First-principles data

Compound; Symmetry; System; Method; Remark; Result
PdPt; -; (101) film, about 11 Å thick ({111} on the underlying cubic axes), with Au for the outermost Pd; WC; doubtful; density of states within about 0.2 eV of the Fermi energy 1.592 states/eV per atom
Bi1 Li2 Nb1 O6; R-3; Sn atom occupying a Nb lattice site, 1 of 4 replaced; DFT (r2SCAN); -; "net magnetic moment of the simulation cell (spin only) 1 μ_B; largest atomic spin magnetic moment 0.089 μ_B"